First-principles data

* H at an interstitial site in amorphous In-Sn-Zn oxide (In:Sn:Zn = 4:1:1 at. ratio), sample #3 (150 atoms), Fermi level at the CBM, relative to ½H2: DD-PBE0 (remark: a learned potential made the glass; not checked against measurements) defect formation energy at the lowest-energy site, q = +1 -1.47 eV, most-stable-site formation energy (charge -1, only hydridic H counted at -1) 0.78 eV
* interstitial H in amorphous In-Ga-Zn oxide (In:Ga:Zn = 5:1:6), 162-atom sample no. 2, Fermi level at the conduction band minimum, against ½H2: HISS (remark: a learned potential made the glass; not checked against measurements; includes a lasting rearrangement of the glass) defect formation energy at the lowest-energy site (q = -1, OH beside two trapped electrons) -0.24 eV
* H at an interstitial site in amorphous In-Sn-Zn oxide (In:Sn:Zn = 1:1:1 at. ratio), sample #2 (150 atoms), Fermi level at the CBM, relative to ½H2: HISS (remark: a learned potential made the glass; not checked against measurements; includes a lasting rearrangement of the glass) defect formation energy at the lowest-energy site (q = -1, OH beside two trapped electrons) -0.43 eV
* interstitial hydrogen in amorphous indium silicon oxide (In:Si = 5:1), sample #3 (155 atoms), Fermi level at the CBM, relative to ½H2: HSE06 (relaxed in HSE06) (remark: a learned potential made the glass; not checked against measurements; includes a lasting rearrangement of the glass) defect formation energy at the lowest-energy site (q = -1, OH beside two trapped electrons) -0.59 eV
* interstitial hydrogen in amorphous indium magnesium oxide (In:Mg = 5:1), sample #1 (145 atoms), Fermi level at the CBM, relative to ½H2: DFT-r2SCAN (remark: a learned potential made the glass; not checked against measurements) defect formation energy at the lowest-energy site, q = +1 -1.54 eV, most-stable-site formation energy (charge -1, only hydridic H counted at -1) 1.11 eV
* H at an interstitial site in amorphous In-Ga-Sn oxide (In:Ga:Sn = 4:1:1 at. ratio), sample #4 (155 atoms), Fermi level at the CBM, relative to ½H2: HSE06 (relaxed in HSE06) (remark: a learned potential made the glass; not checked against measurements) defect formation energy at the lowest-energy site, q = +1 -1.60 eV, most-stable-site formation energy (charge -1, only hydridic H counted at -1) 0.93 eV
* interstitial hydrogen in amorphous indium tin oxide (In:Sn = 5:1), sample #2 (155 atoms), Fermi level at the CBM, relative to ½H2: HSE06 (relaxed in HSE06) (remark: a learned potential made the glass; not checked against measurements) most-stable-site formation energy (charge -1, only hydridic H counted at -1) 0.88 eV
* interstitial hydrogen in amorphous indium germanium oxide (In:Ge = 5:1), sample #2 (155 atoms), Fermi level at the CBM, relative to ½H2: DD-PBE0 (remark: a learned potential made the glass; not checked against measurements) most-stable-site formation energy (charge -1, only hydridic H counted at -1) 0.83 eV
* interstitial H in amorphous In-Sn oxide (In:Sn = 9:1), 153-atom sample no. 4, Fermi level at the conduction band minimum, against ½H2: HSE06 (relaxed in HSE06) (remark: a learned potential made the glass; not checked against measurements) defect formation energy at the lowest-energy site, q = +1 -1.37 eV, most-stable-site formation energy (charge -1, only hydridic H counted at -1) 1.26 eV
* vacant O site in amorphous In–Ga–Zn oxide (In:Ga:Zn = 1:1:2), sample #1 (162 atoms), Fermi level at the CBM, relative to ½O2: HISS (remark: a learned potential made the glass; not checked against measurements; corrected for the glass's own relaxation) defect formation energy at the lowest-energy site, q = +2 3.39 eV
* interstitial H in amorphous In-Hf-Zn oxide (In:Hf:Zn = 3:1:2), 145-atom sample no. 5, Fermi level at the conduction band minimum, against ½H2: DD-PBE0 (remark: a learned potential made the glass; not checked against measurements) defect formation energy at the lowest-energy site, q = +1 -0.41 eV, most-stable-site formation energy (charge -1, only hydridic H counted at -1) 0.19 eV
* H at an interstitial site in amorphous In-W-Zn oxide (In:W:Zn = 3:1:2 at. ratio), averaged over samples, EF at the CBM, relative to ½H2: HISS (remark: a learned potential made the glass; not checked against measurements; single trapped electrons weren't searched, and may be lower in hybrids) defect formation energy at the lowest-energy site, q = +1 -0.39 eV, most-stable-site formation energy (charge -1, only hydridic H counted at -1) -0.40 eV
* H at an interstitial site in amorphous In-Ga-Mg oxide (In:Ga:Mg = 1:1:1 at. ratio), sample #6 (154 atoms), Fermi level at the CBM, relative to ½H2: HISS (remark: a learned potential made the glass; not checked against measurements) defect formation energy at the lowest-energy site, q = +1 -0.32 eV, most-stable-site formation energy (charge -1, only hydridic H counted at -1) -0.18 eV
* interstitial hydrogen in amorphous indium hafnium oxide (In:Hf = 5:1), sample #5 (155 atoms), Fermi level at the CBM, relative to ½H2: HSE06 (relaxed in HSE06) (remark: a learned potential made the glass; not checked against measurements) defect formation energy at the lowest-energy site, q = +1 -0.97 eV, most-stable-site formation energy (charge -1, only hydridic H counted at -1) 0.67 eV, defect formation energy at the lowest-energy site (q = -1, OH beside two trapped electrons) 0.21 eV
* H at an interstitial site in amorphous In-Ga-Zn oxide (In:Ga:Zn = 4:1:1 at. ratio), sample #3 (174 atoms), Fermi level at the CBM, relative to ½H2: HSE06 (relaxed in HSE06) (remark: a learned potential made the glass; not checked against measurements) defect formation energy at the lowest-energy site, q = +1 -1.26 eV
* interstitial hydrogen in amorphous indium zinc oxide (In:Zn = 1:2), sample #2 (156 atoms), Fermi level at the CBM, relative to ½H2: DFT-HSE06 (remark: a learned potential made the glass; not checked against measurements; includes a lasting rearrangement of the glass) defect formation energy at the lowest-energy site (q = -1, OH beside two trapped electrons) 0.11 eV
* interstitial H in amorphous In-Al-Zn oxide (In:Al:Zn = 3:1:2), 154-atom sample no. 3, Fermi level at the conduction band minimum, against ½H2: HSE06 (relaxed in HSE06) (remark: a learned potential made the glass; not checked against measurements) defect formation energy at the lowest-energy site, q = +1 -1.25 eV, most-stable-site formation energy (charge -1, only hydridic H counted at -1) 0.70 eV, defect formation energy at the lowest-energy site (q = -1, OH beside two trapped electrons) 0.15 eV
* O vacancy in low-density a-InGaZnO4 (density 4.75 g/cm³), sample #7 (168 atoms), Fermi level at the CBM, relative to ½O2: DD-PBE0 (remark: a learned potential made the glass; not checked against measurements) defect formation energy at the lowest-energy site, q = 0 2.37 eV
* interstitial hydrogen in amorphous indium silicon oxide (In:Si = 14:1), sample #5 (152 atoms), Fermi level at the CBM, relative to ½H2: HSE06 (relaxed in HSE06) (remark: a learned potential made the glass; not checked against measurements; includes a lasting rearrangement of the glass) defect formation energy at the lowest-energy site (q = -1, OH beside two trapped electrons) 0.43 eV
* interstitial hydrogen in amorphous gallium zinc oxide (Ga:Zn = 2:1), sample #2 (168 atoms), Fermi level at the CBM, relative to ½H2: HISS (remark: a learned potential made the glass; not checked against measurements) defect formation energy at the lowest-energy site, q = +1 -0.20 eV, most-stable-site formation energy (charge -1, only hydridic H counted at -1) -0.14 eV
* interstitial H in amorphous In-W oxide (In:W = 5:1), 165-atom sample no. 6, Fermi level at the conduction band minimum, against ½H2: HISS (remark: a learned potential made the glass; not checked against measurements) defect formation energy at the lowest-energy site, q = +1 -0.83 eV, most-stable-site formation energy (charge -1, only hydridic H counted at -1) 0.11 eV, defect formation energy at the lowest-energy site (q = -1, OH beside two trapped electrons) -0.29 eV